Computed values

Compound; Symmetry; System; Method; Remark; Result; measured
C5H5N3Te; P-1; -; DD-r2SCANH; -; calculated smallest direct gap 2.932 eV; -
CdInBr3; Pnma; on the lattice of MgInBr3; HSE06@PBE; -; calculated band gap 2.4 eV; -
Cr3Sn; Pm-3n; -; SOGGA; -; energy of formation 0.2 eV/atom; -
Ti3Ni2Al; P4/mmm; -; DFT-PBEsol; -; energy of formation -0.4 eV/atom; -
GdF3; P63/m; -; HSEsol; -; largest spin moment on one atom 6.879 μB; -
MgLa2SiO6; R-3; -; DFT-r2SCAN; -; energy of formation -3.5 eV/atom; -
CuGa2PSe2; I-4m2; -; DFT-r2SCAN; -; volume 21 Å³/atom; -
PdAl; P213; -; r2SCAN-L; -; volume 15 Å³/atom; -
2H-AlP; -; -2.25% biaxial (0001) strain at constant perpendicular cell length; DFT (LDA); -; static permittivity 10; unstrained AlP (zincblende, F-43m): static permittivity = 9.8
Cr4Sn; I4/m; -; DFT-r2SCAN; -; "elastic constant C33 386.6 GPa; elastic constant C44 123.4 GPa; Poisson's ratio (Hill average) 0.278; longitudinal speed of sound in a polycrystal 6.711 km/s; transverse speed of sound in a polycrystal 3.724 km/s; elastic Debye temperature 525.4 K"; -
Gd2Rh3Al; R-3m; -; MACE-MPA-0 (machine-learned potential); -; "shear modulus (Hill average) 43.97 GPa; Young's modulus (Hill average) 118.2 GPa; elastic constant C11 196.6 GPa; elastic constant C12 83.62 GPa; elastic constant C13 92.59 GPa; elastic constant C33 211.8 GPa"; -
Be4CdTe5; I-4m2; -; DFT-PBEsol; -; "elastic constant C13 40.86 GPa; elastic constant C33 91.22 GPa; elastic constant C44 37.37 GPa; median energy of the optical transitions 4.903 eV; Poisson's ratio (Hill average) 0.264; longitudinal speed of sound in a polycrystal 4.258 km/s"; -
rhombohedral Lu6MoO12; R-3; -; DFT-PBEsol; -; calculated smallest direct gap 1.994 eV; -
Na2LiAg3C6; R32; -; DFT-PBEsol; -; volume 20 Å³/atom; -
C5FeSe5; C2/c; (100) in-plane biaxial strain of +2%; rVV10; -; volume 25 Å³/atom; -
HfZr4Hg; P4/mmm; -; PET-OMat-S (machine-learned potential); -; "elastic constant C44 54.92 GPa; Poisson's ratio (Hill average) 0.355; longitudinal speed of sound in a polycrystal 3.759 km/s; transverse speed of sound in a polycrystal 1.781 km/s; elastic Debye temperature 211.0 K"; -
SiSn; P4122; -; PET-OMAD-S (machine-learned potential); -; volume 27 Å³/atom; -
TiMo5Ge2; P-4m2; at 12 GPa; SevenNet-0 (machine-learned potential); -; volume 15 Å³/atom; -
Fe6InGe; P4/mmm; -; DFT-PBEsol; -; "density of states within about 0.2 eV of the Fermi level 0.536 states/eV per atom; spin polarisation near the Fermi level -64.09 %; largest spin moment on one atom 2.366 μB"; -
Fe6PtPdNi2; P4mm; -; DFT (LDA); -; calculated band gap 0.0 eV; -
C2H8ClNOGe; P-1; at 3 gigapascals; HSE06+BSE; -; "binding energy of the lowest direct exciton 1.164 eV; energy of the lowest bright exciton 4.568 eV; refractive index at 589 nm with excitons 1.840"; -
Ag2HgGeSe4; Pmn21; -; DFT-r2SCAN; -; volume 27 Å³/atom; -
Ta3Co7MoAl; P3m1; -; DFT-r2SCAN; doubtful; energy of formation -0.1 eV/atom; -
CdPb3Se4; I-42m; -; B3PW91; -; calculated smallest direct gap 1.854 eV; -
CaSnO3; P4/mbm; -; r2SCAN+D3(BJ); doubtful: it includes the strain energy of another functional's geometry; energy of formation -2.6 eV/atom; -
Pb7S6Se; R-3; -; PET-MAD-S 1.6 (machine-learned potential); -; energy of formation -0.7 eV/atom; -
NbRu; P4/nmm; -; SCAN; doubtful; mean Fermi velocity 2.933 10⁵ m/s; -
ordered Mg0.25Cd0.25Zn0.25Hg0.25Se; Pmm2; -; PET-OMAD-S (machine-learned potential); -; volume 26 Å³/atom; -
9R-BaGeO3; R-3m; -; TPSS; -; mean electron mass 0.32 m_e; -
Li2TeCl6; P-31m; P-31m order with 33% unlike pairs; rev-vdW-DF2; -; energy relative to the P-31m order with 67% unlike pairs 333.9 meV/atom; -
Ag2SnSSe2; Cmc21; sheared by +1.12% between the [010] and [100] axes; B3PW91; -; calculated smallest direct gap 1.288 eV; -
MnNb2Se6; C2/m; -; DFT-HSE06; not the ground state; largest spin moment on one atom 3.763 μB; -